monoclinic zirconia [#14], N–Ta complex (NO–TaZr)
functional: DFT (r2SCAN)
lowest energy found relative to the nearest pair (charge 0, 3.88 Å apart): 0.32 eV
lowest energy found relative to the nearest pair (charge 0, 4.05 Å apart): 0.33 eV
lowest energy found relative to the nearest pair (charge 0, 4.27 Å apart): 0.33 eV
lowest energy found relative to the nearest pair (charge 0, 4.4 Å apart): 0.34 eV
lowest energy found relative to the nearest pair (charge 0, 4.47 Å apart): 0.32 eV
lowest energy found relative to the nearest pair (charge 0, 4.52 Å apart): 0.26 eV

wurtzite GaN [P63mc], P on N's site next to P on N's site
functional: DFT (r2SCAN)
lowest energy found relative to the nearest pair (charge 0, 4.5 Å apart): -0.08 eV

monoclinic hafnium oxide [#14], N–vacancy complex (NO–VO)
functional: DFT (r2SCAN)
lowest energy found relative to the nearest pair (charge +1, 3.56 Å apart): 0.53 eV
lowest energy found relative to the nearest pair (charge +1, 4.03 Å apart): 0.28 eV
lowest energy found relative to the nearest pair (charge +1, 4.17 Å apart): 0.43 eV
lowest energy found relative to the nearest pair (charge +1, 4.26 Å apart): 0.26 eV
lowest energy found relative to the nearest pair (charge +1, 4.61 Å apart): 0.55 eV
lowest energy found relative to the nearest pair (charge +1, 4.72 Å apart): 0.58 eV